DFT results

Crystal, Space group, System, Functional, Remark, Result
Ba2NiCu, R3m, -, GGA-PBEsol, -, ΔH_f 0.0 eV/atom
CsRbH4N2, Pm, -, r²SCAN, -, ΔH_f -0.4 eV/atom
Cr3WSb8, P422, -, PET-OMat-S (machine-learned potential), without LO-TO splitting, maximum zone-center phonon frequency (no LO-TO splitting) 258 1/cm
Ba2ZnAl, R3m, -, HISS, -, electronic density of states near the Fermi level (within about 0.2 eV) 0.955 states/eV per atom; ⟨v_F⟩ 2.315 10⁵ m/s
HgSiF6, R-3, -, r²SCAN, -, hole effective mass m_h* harmonically averaged over directions 2.668 m₀
NaHg2AlS4, I-42m, -, r²SCAN, -, ΔH_f -0.8 eV/atom
HgSnSe, Cmme, biaxially strained by -2% in the (001) plane, HISS+SOC, -, calculated E_g 0.0 eV
Ir2RhAl3, Cmmm, biaxially strained by -1% in the (001) plane, r²SCAN, -, calculated E_g 0.0 eV
Ti2Ni2InBi, I-42d, -, PET-OMat-S (machine-learned potential), -, ΔH_f -0.3 eV/atom
TiMoSi4, C2/m, -, GGA-PBEsol, -, electronic density of states near the Fermi level (within about 0.2 eV) 0.327 states/eV per atom; direction-averaged Drude plasma frequency 4.681 eV; mean ρ_0 × λ over crystal directions 13.93 10⁻¹⁶ Ω m²
CaSnP2O8, C2/m, -, HSE, -, calculated lowest direct bandgap 5.717 eV
Bi4SeTe5, R-3m, "ε_[1-100] = +1.6%, uniaxial", DFT-LDA, -, lowest Γ-point phonon frequency excluding acoustic modes (imaginary reported as negative) 20.44 1/cm